DFT results

Nb2IrSi2 (C2/m, No. 12)
functional: r²SCAN
DOS at the Fermi level (SOC included): 0.37 per eV per atom
cohesive energy including spin-orbit coupling: 6.40 eV atom⁻¹